Computed values

When trigonal Tl2PuCl6 [P-3m1] is calculated with GGA-PBEsol (remark: doubtful), the effective mass of electrons is 3.29 m0.

We ran N12 on monoclinic K4AuCuAsP [Cm] (P = 3 GPa) and found that its effective mass of electrons is 0.34 m0.

We ran mBJ on orthorhombic Al8P5Sb3 [Amm2] (remark: doubtful) and found that its effective mass of electrons is 0.39 m0.

We ran rev-vdW-DF2 on monoclinic W4Se3Te5 [Cm] and found that its effective mass of electrons is 0.47 m0.

When Mo3S4Se2 [Cm] (at 2 GPa) is calculated with r2SCAN+D3(BJ) (remark: doubtful), the effective mass of electrons is 0.61 m0.

When cubic NaBaSrO6At [F-43m] is calculated with MN15-L, the effective mass of electrons is 0.44 m0.

We ran LDA on rhombohedral GaS [R-3m] (under uniaxial strain of -1.2% in the [11-20] direction) (remark: doubtful) and found that its effective mass of electrons is 0.46 m0.

When Na2BeGeSb2 [P3m1] is calculated with AK13, the effective mass of electrons is 0.82 m0.

When rhombohedral C4Cl3CoO4Ge [R3] (P = 1 GPa) is calculated with rev-vdW-DF2, the effective mass of electrons is 2.05 m0.

We ran r²SCAN on YTaO4 [I41/a] (at 20 GPa) and found that its effective mass of electrons is 1.86 m0.

When CsCoS2 [R3m] (on the lattice of CsIrS2) is calculated with GGA-PBEsol, the effective mass of electrons is 0.59 m0.

We ran r2SCAN+D3(BJ) on orthorhombic C2HCl5 [Pnma] (P = 1.5 GPa) and found that its effective mass of electrons is 2.04 m0.

When monoclinic Pb2MgZnSe4 [Pm] is calculated with TASK, the effective mass of electrons is 0.66 m0.

When orthorhombic AgC4N3 [Ima2] (-0.8% (010) biaxial strain) is calculated with r2SCAN+D3(BJ) (remark: doubtful), the effective mass of electrons is 3.48 m0.

When wurtzite ZnTe [P6_3mc] (-0.8% (10-10) biaxial strain) is calculated with N12, the effective mass of electrons is 0.09 m0. Experimentally, unstrained ZnTe (F-43m) has an electron mass of 0.12 m_e (average weighted mass).

When Cs2N3I [P4/mbm] (on the lattice of Cs2N3Br) is calculated with GGA-PBEsol, the effective mass of electrons is 0.58 m0.

When triclinic C3H6N8O6 [P-1] (P = 2 GPa) is calculated with TASK (remark: doubtful), the effective mass of electrons is 9.14 m0.

When cubic K2LiGaF6 [Fm-3m] (P = 5 GPa) is calculated with GGA-PBEsol, the effective mass of electrons is 0.69 m0.

We ran HSE06+D3(BJ) on chloranil (C6Cl4O2) (P = 1.5 GPa) (remark: doubtful) and found that its effective mass of electrons is 2.91 m0.

When tetragonal CaTiPb2O6 [P4mm] (+0.75% (001) biaxial strain) is calculated with GGA-PBEsol, the effective mass of electrons is 0.36 m0.

When CsHgTlCl6 [P312] (+1% uniaxial strain along [11-20]) is calculated with GGA-PBEsol, the effective mass of electrons is 0.86 m0.

We ran r²SCAN on orthorhombic Ga2STe2 [Imm2] and found that its effective mass of electrons is 0.31 m0.

When trigonal LaNiO6I [P312] is calculated with GGA-PBEsol, the effective mass of electrons is 0.92 m0.

When tetragonal MgIn2SiN4 [I-42m] is calculated with r²SCAN, the effective mass of electrons is 0.21 m0.